According to B3LYP-D4/C-PCM with no outer waters, the aqueous [CeF6]³⁻ ion (oct., spin mult. 2) has a length of the Ce–F bond of 2.335 Å.

At the PBE0-D3(BJ)//ωB97X-D3(BJ) level, the PbI2⁺ (rearranged) + I + 2e⁻ channel in the electron ionization of gas-phase PbI3 (remark: not checked against measurements) shows a thermochemical reaction threshold ΔE(0 K) of 9.24 eV.

At the r2SCAN+rVV10 level, Hf(NEt2)4 adsorbed on Si(100)-(2×1), with one OH and one H on each dimer, and every OH on the same side of the row (coverage 0.42 per nm², intact) (remark: at best metastable, as a reacted form is lower in r2SCAN+rVV10) shows a Bader net charge on the adsorbed molecule or its fragments of 0.08 e and a change in vacuum level on adsorption of -0.22 eV.

At the r2SCAN on r2SCAN+rVV10 geometries level, an F atom (bonded to Cl; accepting an H bond from N; one of 3 alike) of intact adsorbed ClF3 on β-Si3N4(0001) with 6.0 NH2 and 6.0 NH per nm² (coverage 0.67 per nm²) (remark: at best metastable, as a reacted form is lower; less sure, as electrons probably drifted into a level that the hole pulls down) shows a F Bader charge (core-hole state, incl. hole charge) of 0.04 e and an extra electrons in the adsorbate's Bader volumes with the core hole relative to the ground state (overestimate of charge transfer) of 0.22.

According to r2SCAN, interstitial Ru in wurtzite GaN (space group P63mc) (net spin 0 μB at charge +2 and 1 μB at charge +1) (remark: one charge is never the lowest (negative U)) has an offset ΔQ of the potential energy curve minima for charge states +2 and +1 of 2.70 amu^½ Å and a peak atomic displacement for the +2/+1 charge-state pair of 0.20 Å.

According to r2SCAN, Si (Fd-3m) doped with 1.85 at.% substitutional N (9.2×10²⁰ cm⁻³) (ordered neutral dopants, r2SCAN lattice parameters of the pristine host, site symmetry 3m, spin-orbit coupling neglected) (remark: not checked against measurements; another form is close in energy, and other methods may prefer it) has a calculated doped-minus-undoped band gap difference using the host-like band edges of 0.042 eV.

At the transition-state theory on HSE06-D3(BJ)//r2SCAN+rVV10 level, the reaction O-[C4H12NSi]* + TiCl4 → O-TiCl3* + [C4H12NSi]Cl* at a full inhibitor layer of bis(dimethylamino)dimethylsilane (bound by SiMe2(NMe2)2 + H* → SiC4H12N* + C2H7N; 2.0 per nm²), less one molecule per cell, on amorphous TiO2 with 4.1 OH per nm² (1.46 nm² cell, gas at 10 Pa) (remark: not checked against measurements; one patch of a glass that a learned potential made; the product can fall back, so it assumes a further step that takes 1 s; with estimated vibrations) shows a log10(net TOF / s⁻¹) at 150 °C, without competing reactions of -1.7, a log10(net TOF / s⁻¹) at 250 °C, without competing reactions of -2.4 and a log10(net TOF / s⁻¹) at 350 °C, without competing reactions of -4.0.

According to HSE06 ΔSCF on r2SCAN geometries, the (O_i + Si_Hf) complex in ordered Hf0.5Zr0.5O2 (space group Pc) (polar orthorhombic phase, Hf and Zr in alternate (001) planes, charge -2, on the O site with 2 Hf at 2.04 to 2.13 Å and 1 Zr at 2.17 Å and the O site with 2 Zr at 2.03 to 2.16 Å and 1 Hf at 2.13 Å, atom: Hf with 8 O at 2.05 to 2.34 Å, 2.2 Å from the defect) (remark: such values missed their lab check, which had only other elements; the frozen core may make Hf's shifts 10 to 20% too large) has a Hf 4f BE shift vs. pristine crystal of -0.48 eV.

At the r2SCAN-D4//ωB97X-D3(BJ) level, the gas-phase dissociative electron attachment e⁻ + tBuNH2 → (CH3)2CNH2⁻ + CH3 (parent molecule: tert-butylamine) (remark: not checked against measurements) shows a thermochemical reaction threshold ΔE(0 K) of 3.40 eV.

According to ωB97M-V//r2SCAN+rVV10, Mo(CO)6 adsorbed on a full inhibitor layer of acetylacetone (enol) (bound by Hacac + OH* → C5H7O2* + H2O; 3.6 per nm²), less one molecule per cell, on a-Al2O3 (7.2 OH/nm²) (1.11 nm² of surface per supercell) (remark: not checked against measurements; one patch of a glass that a learned potential made; the slab has a lower form) has an adsorption energy of the intact molecule, negative when bound of -0.54 eV.

At the PBE0-D3(BJ)//ωB97X-D3(BJ) level, the gas-phase silylation reaction AlH(CH3)2 + SiH2Cl2 → AlH(SiHCl2)(CH3) + CH4 (remark: not checked against measurements) shows a ΔHr(T = 298 K) of -14.2 kJ mol⁻¹.

At the HSE06 level, Ti on Hf's site in HfO2 (space group Pca21) (net spin 1 μB at charge -1 and 2 μB at charge -2) shows an offset ΔQ of the potential energy curve minima for charge states -1 and -2 of 1.43 amu^½ Å and a peak atomic displacement for the -1/-2 charge-state pair of 0.12 Å.

According to PBEsol at r2SCAN's lattice, the (H_i + V_O) complex in rutile tin(IV) oxide (space group P4_2/mnm) (defect charge +1, point group C2v) (remark: the H fills the vacancy) has an average distance between the defect H atom and 3 neighboring Sn atoms of 2.137 Å.

According to r2SCAN+rVV10 on rescaled r2SCAN geometries, a neutral N vacancy in TaN (space group P-62m) (removed N referred to the pure element) (remark: not checked against measurements) has a formation enthalpy of 3.89 eV.

At the ωB97X-D3(BJ) level, gaseous ZrH2F⁺ (singlet, cation of: fluorodihydridozirconium) shows a Hirshfeld charge q(Zr) of 1.34 e, a net charge on each H atom from Hirshfeld population analysis of -0.10 e and a Hirshfeld charge q(F) of -0.15 e.

At the r2SCAN+rVV10 level, the reaction H* + H* → H2(g) (recombinative desorption) at the two atoms of one dimer (Ge-H and Ge-H) on otherwise clean 2×1 surface of fully strained Si0.75Ge0.25(001) on Si, in-plane strain −1.0% (slab model with a 2.36 nm² lateral cell) (remark: one random arrangement of the alloy; other bonds change too; the surface rearranged as it relaxed) shows an E_ZPE(TS) − E_ZPE(initial state) of -0.11 eV and a zero-point energy correction to the reaction energy to the separated products of -0.14 eV.

According to ωB97M(2)//PBE0-D3(BJ), the gas-phase reaction GeH3(NHMe) → GeH3 + NHMe (remark: not checked against measurements) has a reaction enthalpy for bond cleavage at 298 K of 326.9 kJ mol⁻¹.

According to HSE06, hexagonal wurtzite Al0.67Sc0.33N with 8.33% anion-site P doping (zero external stress, random alloy modelled by one Al32Sc16P4N44 SQS, no domain walls) (remark: the same calculation in r2SCAN+rVV10 missed its lab check) has a piezoelectric charge constant d33 of 11.9 pm/V, a piezoelectric charge constant d31 of -4.5 pm/V, a piezoelectric charge constant d15 of -2.4 pm/V and a d33,f of a substrate-clamped film along the c axis of 7.72 pm/V.

According to r2SCAN+rVV10//rev-vdW-DF2, cyclo[CH2CH2CH2CH2CHCH]* → cyclo[CH2CH2CH2CHCHCH]* + H* on Si-terminated tetragonal MoSi2(112) (remark: the same calculation in rev-vdW-DF2 missed its lab check) has an activation energy from the adsorbed reactant of 0.92 eV and a transition-state energy relative to the gas-phase reactant of -0.53 eV.

At the transition-state theory on HSE06-D3(BJ)//r2SCAN+rVV10 level, the reaction O-H* + Si2H6 → O-SiH2(SiH3)* + H2 on methylated amorphous SiO2 with 2.8 Si-CH3/nm² and 1.4 OH/nm² (model of SiOCH) (A = 1.45 nm², P = 10 Pa) (remark: not checked against measurements; one patch of a glass that a learned potential made; the slab may have a lower form) shows a log10 of the rate coefficient for desorption of the gaseous product in s⁻¹ at 250 °C of 12.7.

At the rev-vdW-DF2 level, the reaction CH3C(O)CC(CH3)O* → CH3CCC(CH3)O* + O* on Al/Ni-terminated NiAl(110) (remark: this method missed its lab check) shows an activation energy from the adsorbed reactant of 0.65 eV.

According to RPBE//rev-vdW-DF2, the reaction Ru(acac)3* → Ru(CH3C(O)CHC(CH2)O)(acac)2* + H* on Ru(0001) precovered with 7.5 H per nm² (1.59 nm² cell, acac: acetylacetonate) (remark: any barrier to entering the layer is left out) has a transition-state energy relative to the gas-phase reactant of 1.81 eV.

At the CCSD(T)//ωB97X-D3(BJ) level, the IrF4 + O⁻ channel of DEA to gaseous IrOF4 (remark: not checked against measurements; some of this molecule's thresholds have a large triples correction) shows a thermochemical reaction threshold ΔE(0 K) of 1.35 eV.

At the PBEsol level, diffusion of the Co vacancy along the Σ9 (221)[1-10] symmetric tilt grain boundary in fluorite CoSi2 (remark: not checked against measurements) shows a ΔEm ([1-10]) of 0.91 eV, a ΔEm ([11-4]) of 1.96 eV, a migration barrier along the easiest direction, referenced to bulk of -1.65 eV and a migration barrier in the easiest direction minus the bulk's, plus the segregation energy of -2.45 eV.

At the PBEsol level, interstitial chlorine diffusion in beta-gallium sesquioxide (path: the lowest for long-range travel along one line, charge +1) (remark: not checked against measurements) shows an activation barrier for hopping of 0.13 eV.

At the optB88-vdW//rev-vdW-DF2 level, the reaction Ti(CH3)2Cp2(g) + 4 SiH3Cl(g) → TiSi2(s) + 2 SiCl2(g) + 6 C2H4(g) + 2 H2(g) (remark: this method missed its lab check, putting depositions too far uphill) shows a reaction energy (electronic) of 3.57 eV, a free energy change of the reaction at 200 °C, 1 bar of each gas of 0.11 eV, a free energy change of the reaction at 300 °C, 1 bar of each gas of -0.65 eV and a free energy change of the reaction at 400 °C, 1 bar of each gas of -1.39 eV.

According to PBEsol on HSE06 geometries, an O_C center in 4H-carborundum (space group P6_3mc) (4H phase, S = 1/2 center at the C h site, net charge +1 e, local symmetry close to Cs) has a sum of C atomic spin populations of 0.23 electrons, a sum of O atomic spin populations of 0.10 electrons and a sum of Si atomic spin populations of 0.67 electrons.

According to r2SCAN, InP (indium monophosphide) (space group F-43m) (under uniaxial tension along [210], all other stress components relaxed) has a transverse strain ε_[001] under an applied tensile strain of 27.5% of -20.7 %.

According to PBEsol, antipolar Pbca ZrO2 co-doped with 3.12% La and 3.12% Y on the cation sublattice and charge-compensated by 1.56% vacancies on the O sublattice (cell and ions relaxed to zero stress, single Zr30LaYO63 SQS cell) (remark: not checked against measurements) has a short lattice constant of the pseudocubic cell of 5.040 Å, a middle pseudocubic lattice parameter of 5.105 Å and a longest pseudocubic axis of 5.266 Å.

At the ωB97M-V//ωB97X-D3(BJ) level, gaseous GaO2 (name: gallium dioxide) (remark: not checked against measurements) shows a vertical ionization energy of 10.47 eV, a VEA of 3.85 eV and a vertical electron detachment energy of the anion of 4.12 eV.

According to optB86b-vdW on r2SCAN geometries, Mg on Ti's site in TiAl3 (space group I4/mmm) (remark: not checked against measurements) has a solution energy of Mg relative to bulk Mg and bulk Ti of 2.01 eV.

At the r2SCAN level, an O vacancy with added 2 H near the interface of amorphous Al2O3 on amorphous InGaZn4O7 (0.4 Å into the amorphous Al2O3 from interface 2) (remark: one site in one model; includes a wider rearrangement of the stack; not checked against measurements) shows a binding energy of 2 H relative to free atoms (positive = bound), in charge state 0 before and after of 4.87 eV.